Computed values

r²SCAN ΔSCF on r²SCAN+rVV10 geometries run on clean monoclinic HfO2(001) slab, surface O atom (bonded to 2 Hf, and to Mo of the adsorbate; 0.5 Å above the adsorbate-free surface's top heavy atom) beside reacted MoF6 (split into F4Mo (on Hf and O) and 2 × F (on Hf)), coverage 0.95 per nm² (remark: its lab check passed, but had no case like this; the surface is metastable, as it has a lower form; other products may be lower) finished: O 1s XPS shift due to initial-state effects, measured from the substrate's own peak = 1.96 eV
r²SCAN ΔSCF on r²SCAN+rVV10 geometries run on α-cristobalite SiO2(101) with 4.9 single silanols per nm², O atom (in Cl2HO3Si; bonded to 2 O) of the adsorbed product of the step O-SiHCl2* + O3 → O-SiCl2(OOOH)* (earlier: SiHCl3 binds at O-H and loses Cl as HCl), coverage 0.61 per nm² (remark: its lab check passed, but had no case like this; the product may have lower forms) finished: O 1s XPS shift due to initial-state effects, measured from the substrate's own peak = 3.40 eV